Simulation summary

1. BN (boron nitride), recoil event initiated on the nitrogen sublattice, hexagonal BN structure, bonded to 3 B, 192-atom cell at 0 K, at r2SCAN+rVV10's lattice, kicked about 3° off [-1010], 3° from pointing at a bonded neighbour, on a line that passes 0.1 Å from the B atom 1.4 Å ahead, one trajectory after a recoil of 88.7 eV: r²SCAN molecular dynamics E$_{kin}$ of the PKA at 2.27 fs 42.82 eV, E$_{kin}$ of the PKA at 3.75 fs 2.99 eV, E$_{kin}$ of the PKA at 5.07 fs 1.13 eV, E$_{kin}$ of the PKA at 7.7 fs 1.43 eV, E$_{kin}$ of the PKA at 11.78 fs 2.93 eV, E$_{kin}$ of the PKA at 17.43 fs 5.46 eV
2. AlF$_{3}$ (aluminium trifluoride), recoil event initiated on the fluorine sublattice, 176-atom α-AlF$_{3}$ supercell at 0 K, 2-fold Al-coordinated recoil atom, kicked ≈3° from a bond, in towards the neighbour, 3° to the nearest bond, 124° off the c axis, b = 0.1 Å for the Al atom 1.8 Å ahead, one trajectory, T$_{recoil}$ = 56.3 eV: r²SCAN molecular dynamics (remark: the pseudopotentials are a few % off in the closest collision) E$_{kin}$ of the PKA at 2.83 fs 43.29 eV, E$_{kin}$ of the PKA at 4.3 fs 14.19 eV, E$_{kin}$ of the PKA at 6.13 fs 0.43 eV, E$_{kin}$ of the PKA at 9.44 fs 3.28 eV, E$_{kin}$ of the PKA at 13.42 fs 4.03 eV, E$_{kin}$ of the PKA at 20.31 fs 5.02 eV